DFT results

Within r2SCAN, RhCuZn2 (P4/mmm, No. 123) is found to have a net spin moment of 0.00 Bohr magnetons per atom.
Ba2CaAs2 (Cmc21, No. 36) was studied in PBE, where its net spin moment equals 0.00 Bohr magnetons per atom.
RbLa3Au2O6 (R-3m, No. 166) was studied in HSE06, where its net spin moment equals 0.00 Bohr magnetons per atom.
Within r2SCAN, YMnPt (P63/mmc) is found to have a net spin moment of 0.00 Bohr magnetons per atom.